With BEEF-vdW on rev-vdW-DF2 geometries, we obtain for an ordered monolayer of the thiol C8H18S (R-SH → RS* + H*, R = octyl, H* on a surface anion) on bare monoclinic HfO2(001) (3.79 molecules per nm², 1 per cell) (remark: not checked against measurements) a reaction energy per molecule (from the uncoated surface and the gas, negative if favourable) of -1.39 eV. With rev-vdW-DF2, we obtain for an ordered monolayer of the phosphonic acid C2H7O3P (R-PO(OH)2 → RPO3H* + ½ H2, R = ethyl) on pristine Cu(100) (packing density 4.51 molecules/nm², 2 per supercell) (remark: not checked against measurements) a reaction energy per molecule (from the uncoated surface and the gas, negative if favourable) of -1.76 eV, a reaction energy per area (from the uncoated surface and the gas, negative if favourable) of -8.0 eV/nm² and a work function of the uncoated surface of 4.81 eV. With BEEF-vdW on rev-vdW-DF2 geometries, we obtain for an ordered monolayer of the aminosilane C15H35NOSi (O-H* + R-SiMe2(NMe2) → O-SiMe2R* + HNMe2, R = 11-hydroxyundecyl) on hydroxylated α-quartz SiO₂(0001) (9.7 geminal silanols/nm²) (packing density 1.95 molecules/nm², 2 per supercell) (remark: not checked against measurements) a reaction energy per molecule (from the uncoated surface and the gas, negative if favourable) of -1.23 eV. With r2SCAN+rVV10 on rev-vdW-DF2 geometries, we obtain for an ordered monolayer of the thiol C8H18S (R-SH → RS* + ½ H2, R = octyl) on pristine W(110) (packing density 3.54 molecules/nm², 1 per supercell) (remark: not checked against measurements) a reaction energy per molecule (from the uncoated surface and the gas, negative if favourable) of -3.16 eV and a work function of the uncoated surface of 5.02 eV. Calculations on an ordered monolayer of the alcohol C4H10O (R-OH → RO* + H*, R = butyl, H* on a surface anion) on clean alpha-Al₂O₃ (0001) (packing density 2.56 molecules/nm², 1 per supercell) with r2SCAN+rVV10 on rev-vdW-DF2 geometries (remark: not checked against measurements) yield a reaction energy per molecule (from the uncoated surface and the gas, negative if favourable) of -2.31 eV. Calculations on an ordered monolayer of the amine C4H11N (R-NH2 → RNH2*, R = butyl) on pristine Co(0001) (packing density 4.76 molecules/nm², 1 per supercell) with rev-vdW-DF2 (remark: not checked against measurements) yield a reaction energy per molecule (from the uncoated surface and the gas, negative if favourable) of -1.04 eV, a reaction energy per area (from the uncoated surface and the gas, negative if favourable) of -5.0 eV/nm² and a work function of the uncoated surface of 5.23 eV. Calculations on an ordered monolayer of the thiol C6H5F9S (R-SH → RS* + H*, R = 1H,1H,2H,2H-perfluorohexyl, H* on a surface anion) on bare (111) surface of Cu₂O (packing density 2.15 molecules/nm², 2 per supercell) with r2SCAN+rVV10 on rev-vdW-DF2 geometries (remark: not checked against measurements; a non-stoichiometric surface may be more stable; includes a rearrangement of the surface) yield a reaction energy per molecule (from the uncoated surface and the gas, negative if favourable) of -2.75 eV. With r2SCAN+rVV10 on rev-vdW-DF2 geometries, we obtain for an ordered monolayer of the carboxylic acid C13H26O2 (R-COOH → RCOO* + ½ H2, R = dodecyl) on pristine Ru(0001) (packing density 5.29 molecules/nm², 1 per supercell) (remark: not checked against measurements) a reaction energy per molecule (from the uncoated surface and the gas, negative if favourable) of -2.35 eV and a work function of the uncoated surface of 5.16 eV. With rev-vdW-DF2, we obtain for an ordered monolayer of the phosphonic acid C18H39O3P (R-PO(OH)2 → RPO3* + H2, R = octadecyl) on bare TiN(100) (4.48 molecules per nm², 2 per cell) (remark: not checked against measurements; includes a rearrangement of the surface) a reaction energy per molecule (from the uncoated surface and the gas, negative if favourable) of -3.98 eV and a reaction energy per area (from the uncoated surface and the gas, negative if favourable) of -17.8 eV/nm². With optB88-vdW on rev-vdW-DF2 geometries, we obtain for an ordered monolayer of the thiol C18H38S (R-SH → RS* + H*, R = octadecyl, H* on a surface anion) on clean (101) facet of anatase-phase TiO₂ (packing density 5.17 molecules/nm², 2 per supercell) (remark: not checked against measurements; not every molecule is bonded to the surface; protons moved, so the layer isn't quite the equation's product) a reaction energy per molecule (from the uncoated surface and the gas, negative if favourable) of -2.86 eV.